DFT results

compound  system  theory  remark  QCC C_Q for Zn-67 [MHz]
InGaZnO₄ (amorphous)  Zn atom (bonded to 4 O; 2.52 Å from the defect) at an O vacancy holding one H (charge -1; as H on metal; the missing O was bonded to 3 In; nearest metals In at 1.9 Å, In at 2.0 Å, In at 2.2 Å, Zn at 3.0 Å and In at 3.1 Å)  HSE06 on r2SCAN geometries  such values missed their lab check; a learned potential made the glass; it may ionize in a larger cell; metals trap two of the electrons, and in HSE06 such forms are almost never as stable as charge +1  -25.9